Simulation summary

| Formula | Symmetry | Case | Method | Remark | Result |
|---|---|---|---|---|---|
| Zr2SnS2Se4 | P3m1 | -2.4% uniaxial strain along [11-20] | rVV10 | without LO-TO splitting | highest zone-center phonon frequency 310 cm-1 |
| Fe₂Sr₂OSe₂F₂ | I4/mmm, No. 139 | at 12 GPa | PBEsol | - | volume 13.9 Å³/atom |
| BiTl₃Se₄ | I4/mmm, No. 139 | - | PET-MAD-S 1.6 (machine-learned potential) | - | shear modulus (Hill average) 14.79 GPa; Young's modulus (Hill average) 39.51 GPa; elastic constant C11 74.79 GPa; elastic constant C12 38.43 GPa; elastic constant C13 19.99 GPa; elastic constant C33 60.55 GPa |
| Mo3S4SeTe | Cm | - | rVV10 | - | formation energy -0.77 eV/atom |
| Ga₂AuSc₃ | P4/mmm, No. 123 | - | PET-OMat-S (machine-learned potential) | - | formation energy -0.66 eV/atom |
| Ca₂BaSeO₆ | R3̄, No. 148 | -2% biaxial strain in the (0001) plane | PET-OMat-S (machine-learned potential) | - | lowest optical phonon at the zone centre (negative if imaginary) 142.8 cm⁻¹ |
| CuCaSb | P6₃/mmc, No. 194 | - | HISS | without LO-TO splitting | highest zone-center phonon frequency 228 cm-1 |
| strontium zinc oxide | Cmcm, No. 63 | - | rigid-ion Morse (force field) | - | lowest optical phonon at the zone centre (negative if imaginary) -38.93 cm⁻¹ |